Simulation summary

Dissolved Cd in V2N in P-31m (rich limits set by the pure elements or spontaneous vacancies, ignoring other compounds) was studied in r2SCAN meta-GGA (remark: this method missed its lab check), where its equilibrium E_a for V-vacancy-assisted diffusion from the ground-state site, V-rich equals 5.02 eV and its equilibrium activation energy Q for diffusion via V vacancies in the N-rich limit, measured from its lowest-energy site equals 3.38 eV.